| compound | case | method | length of the Si–P bond to the leaving group [Å] |
|---|---|---|---|
| first intermediate in the aqueous cleavage of the Si-P bond of SiH2(OH)-PH2 (a cluster model of phosphorus-doped silicon) by water (helped by H3PO4) | 3 further explicit waters, etchant at 1 mol/L, associative path; at this point: with the bond whole | B3LYP-D4/C-PCM | 2.314 |